Computed values

## substrate-free HfO2 film 6 cation layers thick, cut parallel to the (100) plane of the non-polar Pbcn crystal, indexed on a 4.9 × 5.7 × 5.2 Å cell, at +1.5% biaxial strain, bare
r²SCAN+rVV10 results
remark: the same calculation in HSE06 missed its lab check; the k-mesh can miss a band edge
depth of the bulk valence band maximum below the average of the two surface vacuum levels: 8.12 eV

## m-Hf0.5Zr0.5O2 (011) slab in vacuum (P21/c, 6 cation layers), Hf and Zr in alternate planes, bare
r²SCAN+rVV10 results
remark: the same calculation in HSE06 missed its lab check; the k-mesh can miss a band edge
depth of the bulk valence band maximum below the average of the two surface vacuum levels: 6.31 eV

## unsupported (010) nanosheet of 3 cation layers taken from the θ polymorph of Al2O3 (C2/m), indexed on a 11.8 × 2.9 × 5.6 Å cell, bare
HSE06 on r²SCAN+rVV10 geometries results
remark: not checked against measurements; the film left that phase as it relaxed, and what it became depends on the search; the k-mesh can miss a band edge
two-surface average ionization energy (IE): 8.67 eV
electron affinity averaged over both surfaces: 3.07 eV
calculated bandgap (counting any surface states): 5.6 eV

## m-ZrO2 (111) slab in vacuum (P21/c, 5 cation layers), with 1 × (O replaced by 2 F) on each face per 49 Å² cell
r²SCAN+rVV10 results
remark: the same calculation in HSE06 missed its lab check; the k-mesh can miss a band edge
depth of the bulk valence band maximum below the average of the two surface vacuum levels: 7.92 eV

## freestanding (100)-oriented film of TiO2 in the α-PbO2 structure (Pbcn, 5 cation layers thick), indexed on a 4.5 × 5.5 × 4.9 Å cell, bare
HSE06 on r²SCAN+rVV10 geometries results
remark: not checked against measurements; the k-mesh can miss a band edge
two-surface average ionization energy (IE): 8.89 eV
electron affinity averaged over both surfaces: 4.80 eV
calculated bandgap (counting any surface states): 4.1 eV